clean (110) facet of Mo, tricarbonyl(trimethylenemethane)ruthenium adsorbed on a full inhibitor layer of bis(dimethylamino)dimethylsilane (bound by SiMe2(NMe2)2 → SiC6H17N2* + ½ H2; 2.0 per nm²), less one molecule per cell,, 1.54 nm² cell; r2SCAN+rVV10 (remark: the adsorbed molecule has taken so much charge that it has all but reacted; the inhibitors move aside, over an unknown barrier); shortest distance from the molecule's O to the surface's Mo: 2.10 Å; shortest distance from the molecule's C to the surface's Mo: 2.09 Å; vertical position of the precursor's Ru atom relative to the topmost non-hydrogen atom of the unperturbed layer, positive above: -2.5 Å; net Bader charge on the adsorbed molecule: -3.38 e